oxygen interstitial (O_i) in a-In-Ga-Zn-O with In:Ga:Zn = 2:1:2 (at a site where it rests at charge 0 as a peroxide ion, with O bonded to Ga at 1.88 Å, Zn at 2.01 Å, and O bonded to In at 2.12 Å, Zn at 2.16 Å, In at 2.50 Å) was studied in HSE06 (relaxed in HSE06) (remark: a learned potential made the glass; not checked against measurements, and a related check on crystals missed; one site in one model), where its effective correlation energy U_eff equals -0.83 eV. interstitial H near the interface of amorphous Al2O3 on amorphous In3GaZn2O8 (2.8 Å into the amorphous In3GaZn2O8 from interface 1, bonded to 1 O at charge +1, bonded to 1 In + 1 Zn at charge -1) was studied in TASK (remark: one site in one model; its depth differs with its charge; the same calculation in HSE06 missed its lab check), where its effective electron correlation energy, U_eff, of the defect in charge state 0 equals -3.88 eV. interstitial O in amorphous InGaZnO4 of low density (4.75 g/cm³) (at a site where it rests at charge 0 as a peroxide ion, with O bonded to Zn at 1.96 Å, Ga at 2.13 Å, and O bonded to Zn at 2.02 Å, In at 2.16 Å) was studied in HSE06 (relaxed in HSE06) (remark: a learned potential made the glass; not checked against measurements, and a related check on crystals missed; one site in one model), where its effective correlation energy U_eff equals 0.22 eV. Within DFT-r2SCAN, self-trapped holes (a peroxide at charge +2) in amorphous In-Ga-Zn oxide (In:Ga:Zn = 3:1:2) (on atoms within a few Å of an O site at the top of the valence band, originally bonded to Ga at 1.86 Å, Zn at 1.98 Å, Zn at 2.16 Å, In at 2.21 Å) (remark: a learned potential made the glass; not checked against measurements, and a related check on crystals missed; a single hole may be bound too weakly; one site in one model; the holes would rather be in the valence band) is found to have an effective correlation energy U_eff of 0.06 eV. an O vacancy near the interface of Hf0.5Zr0.5O2/SiO2 on Si(001) (3.7 Å into the amorphous Hf0.5Zr0.5O2 from interface 3, the second interface of SiO2 with Hf0.5Zr0.5O2, at a site bonded to 2 Hf + 1 Zr) was studied in DFT-HSE06 (remark: one site in one model; not converged with the cell's size; a lower structure may be missing; this method missed its lab check), where its effective electron correlation energy, U_eff, of the defect in charge state +1 equals -0.17 eV. Within DFT-HSE06, interstitial H near SiO2 on the (0001) and (000-1) faces of 4H-SiC (4.1 Å into the amorphous SiO2 from interface 2, the C face, (000-1), of 4H-SiC against SiO2, bonded to 1 O at charge +1, bonded to 1 Si at charge -1) (remark: one site in one model; this method missed its lab check) is found to have an effective electron correlation energy, U_eff, of the defect in charge state 0 of -0.93 eV. self-trapped holes (a peroxide at charge +2) in amorphous In-Ga-Zn oxide (In:Ga:Zn = 1:4:1) (on atoms within a few Å of an O site at the top of the valence band, originally bonded to Ga at 1.82 Å, Ga at 1.91 Å, In at 2.10 Å) was studied in HSE06 (relaxed in HSE06) (remark: a learned potential made the glass; not checked against measurements, and a related check on crystals missed; one site in one model; includes a lasting rearrangement of the glass), where its effective correlation energy U_eff equals -0.97 eV. Within DFT-HSE06, nitrogen substituting for oxygen in amorphous indium gallium zinc oxide (In:Ga:Zn = 1:1:4) (at the oxygen position bound to zinc at 1.87, 1.92 and 1.93 Å and to indium at 2.24 Å before defect formation) (remark: a learned potential made the glass; not checked against measurements, and a related check on crystals missed; a single hole may be bound too weakly; one site in one model) is found to have an effective correlation energy U_eff of -0.09 eV. Within DFT-r2SCAN, an interstitial O2 molecule in amorphous In-Ga-Zn oxide (In:Ga:Zn = 3:2:1) (mean over sites beside voids) (remark: a learned potential made the glass; not checked against measurements, and a related check on crystals missed) is found to have an effective correlation energy U_eff of 0.20 eV. Within TASK, an O vacancy near the o-Hf0.5Zr0.5O2(100)/a-SiO2 interface (4.6 Å from interface 2 in a-SiO2, coordinated by 2 Si) (remark: one site in one model; not converged with the cell's size; the same calculation in HSE06 missed its lab check) is found to have an effective electron correlation energy, U_eff, of the defect in charge state +1 of -3.68 eV. a Si vacancy near the interface of SiO2 on Si(001) under 1.5% biaxial compression (2.1 Å into the Si from interface 1, at a site bonded to 4 Si) was studied in DFT-HSE06 (remark: one site in one model; not converged with the cell's size; this method missed its lab check), where its effective electron correlation energy, U_eff, of the defect in charge state +1 equals 0.50 eV. Within DFT-r2SCAN, V_O near the Al2O3/Si(001) interface (d = 4.3 Å into a-Al2O3 from interface #1, Si(001) (upper face)/Al2O3, site CN = 3 (to Al)) (remark: one site in one model; includes a wider rearrangement of the stack; not converged with the cell's size; an unsure charge correction; a lower structure may be missing; the same calculation in HSE06 missed its lab check) is found to have an effective electron correlation energy, U_eff, of the defect in charge state +1 of -0.99 eV. Within DFT-HSE06, an O vacancy near the interface of SiO2 on polar GaN surfaces (1.8 Å into the amorphous SiO2 from interface 2, the N face, (000-1), of GaN against SiO2, at a site bonded to 1 Ga + 1 Si) (remark: one site in one model; the defect moves or rebonds away from this site; not converged with the cell's size; this method missed its lab check) is found to have an effective electron correlation energy, U_eff, of the defect in charge state +1 of -1.39 eV. oxygen interstitial (O_i) in a-In-Ga-Zn-O with In:Ga:Zn = 1:2:1 (at a site where it rests at charge 0 as a peroxide ion, with O bonded to In at 2.11 Å, Zn at 2.11 Å, and O bonded to Ga at 1.85 Å, In at 2.32 Å) was studied in HSE06 (relaxed in HSE06) (remark: a learned potential made the glass; not checked against measurements, and a related check on crystals missed; one site in one model), where its effective correlation energy U_eff equals -0.64 eV. Within DFT-HSE06, an O-O dimer formed by self-trapped holes (peroxide, defect charge +2) in a-In2O3 (located within a few Å of an O atom contributing to the VBM, whose bonds to In were originally 2.06, 2.15 and 2.17 Å long) (remark: a learned potential made the glass; not checked against measurements, and a related check on crystals missed; a single hole may be bound too weakly; one site in one model) is found to have an effective correlation energy U_eff of -0.64 eV. the N_O defect in a-In-Ga-O (In/Ga = 3/1) (averaged over 3 sites where the replaced O was coordinated by 1 In and 2 Ga) was studied in DFT-HSE06 (remark: a learned potential made the glass; not checked against measurements, and a related check on crystals missed; a single hole may be bound too weakly), where its effective correlation energy U_eff equals -0.57 eV. Within DD-PBE0, interstitial O2 in a-InGaZnO with In:Ga:Zn = 4:1:1 (at a void-edge site hosting molecular O2 (S = 1) at q = 0, neither O coordinated to a metal) (remark: a learned potential made the glass; not checked against measurements, and a related check on crystals missed; one site in one model) is found to have an effective correlation energy U_eff of -0.29 eV. Within DFT-HSE06, oxygen interstitial close to the amorphous Al2O3/amorphous InGaZn4O7 interface (within amorphous Al2O3, 5.4 Å off interface 2, attached to 1 O in charge state q = +2, to 4 Al in charge state q = -2) (remark: one site in one model; the defect moves or rebonds away from this site; this method missed its lab check) is found to have an effective electron correlation energy, U_eff, of the defect in charge state +1 of -0.06 eV. Within TASK, Al2O3/GaN(0001) interface with a nearby oxygen vacancy (interface 2, GaN (000-1) (N face)/amorphous Al2O3, d = 1.1 Å into the Al2O3, site bonded to 3 Al atoms) (remark: one site in one model; a nearby site is lower; a lower state of another sort isn't counted; the defect moves or rebonds away from this site; a lower structure may be missing; the same calculation in HSE06 missed its lab check) is found to have an effective electron correlation energy, U_eff, of the defect in charge state +1 of 0.04 eV. an O vacancy near the interface of Al2O3 on Al0.25Ga0.75N(0001) (3.6 Å into the amorphous Al2O3 from interface 1, the Ga face, (0001), of Al0.25Ga0.75N against Al2O3, at a site bonded to 3 Al) was studied in DFT-HSE06 (remark: one site in one model; includes a wider rearrangement of the stack; not converged with the cell's size; a lower structure may be missing; this method missed its lab check), where its effective electron correlation energy, U_eff, of the defect in charge state +1 equals -0.07 eV. a molecule of O2 occupying an interstice in an amorphous oxide of In and Ga in the atomic ratio 1:1 (at a void-edge site hosting molecular O2 (S = 1) at q = 0, neither O coordinated to a metal) was studied in DD-PBE0 (remark: a learned potential made the glass; not checked against measurements, and a related check on crystals missed; one site in one model), where its effective correlation energy U_eff equals 0.16 eV. Within DFT-HSE06, a Si vacancy near the interface of HfO2/SiO2 on Si0.75Ge0.25(001) strained to Si (7.3 Å into the Si0.75Ge0.25 from interface 1, the upper (001) face of Si0.75Ge0.25 against SiO2, at a site bonded to 2 Ge + 2 Si) (remark: one site in one model; not converged with the cell's size; this method missed its lab check) is found to have an effective electron correlation energy, U_eff, of the defect in charge state -1 of 0.36 eV. oxygen vacancy (V_O) close to the interface between amorphous HfO2 and amorphous InGaZn4O7 (0.6 Å from interface 1 in a-InGaZn4O7, coordinated by 1 Ga, 1 Hf and 1 Zn) was studied in DFT-r2SCAN (remark: one site in one model; a nearby site is lower; a lower state of another sort isn't counted; includes a wider rearrangement of the stack; not converged with the cell's size; a lower structure may be missing; the same calculation in HSE06 missed its lab check), where its effective electron correlation energy, U_eff, of the defect in charge state +1 equals -0.69 eV. a Si dangling bond (backed by three Si) near the interface of HfO2/nitrided SiO2 on Si(001) (1.1 Å into the Si from interface 1, the upper (001) face of Si against SiO2) was studied in HISS (remark: one site in one model; the same calculation in HSE06 failed its lab check), where its effective electron correlation energy, U_eff, of the defect in charge state 0 equals 0.49 eV.